DFT results

SnSb2S2Te2 (R-3m), neutral Sb vacancy, 28-atom cell, from the pure elements / DFT (PBEsol) / E_f 0.5 eV
HfZr2TiN2 (Amm2), neutral Hf vacancy, 24-atom cell, from the pure elements / PW91 (remark: doubtful: it includes the strain energy of another functional's geometry) / E_f 3.2 eV
GeSi11 (Pmm2), neutral Si vacancy (site 5 of 7), 24-atom cell, Ge-rich / rSCAN (remark: doubtful: it includes the strain energy of another functional's geometry) / E_f 3.6 eV
HfZr3O8 (Amm2), neutral O vacancy (site 4 of 6), 24-atom cell, from the pure elements / DFT (PBEsol) / E_f 6.0 eV
ScIn2AlO6 (R3), neutral Al-on-Sc antisite, 40-atom cell, from the pure elements / DFT-LDA (remark: doubtful: it includes the strain energy of another functional's geometry) / E_f 1.9 eV
OsRu3B8 (Amm2), neutral N interstitial, 36-atom cell, from the pure elements / PET-OMat-S (machine-learned potential) / E_f 3.1 eV
CdNiO2 (R-3m), neutral O interstitial, 32-atom cell, from the pure elements / DFT-LDA (remark: doubtful: it includes the strain energy of another functional's geometry) / E_f 0.6 eV
ScAl3C3 (P63/mmc), neutral C vacancy (5-fold site), 42-atom cell, from the pure elements / PET-OMat-S (machine-learned potential) / E_f 2.1 eV
Ti2Ru3RhAl2 (I-4m2), neutral antisite Ru on the Rh sublattice, 32-atom cell, from the pure elements / PET-OMat-S (machine-learned potential) / E_f 0.8 eV
Li7SbO6 (R3), neutral Li vacancy (site 3 of 3), 28-atom cell, from the pure elements / DFT (PBEsol) / E_f 3.9 eV
Ga6P2AsSb3 (Pm), neutral antisite Ga on the P sublattice (site 1 of 2), 24-atom cell, from the pure elements / DFT (r2SCAN) (remark: doubtful: it includes the strain energy of another functional's geometry) / E_f 1.5 eV
2H delafossite GaCuO2, neutral H interstitial, 32-atom cell, from the pure elements / DFT (r2SCAN) / E_f 0.8 eV